Simulation summary

crystal & symmetry & method & formation energy from the elements [eV/atom] \\
\hline
Ba3SrAg & Cm & DFT-r2SCAN & -0.11 \\
Mg$_6$NiCoO$_8$ & #123 & r2SCAN+U & -2.60 \\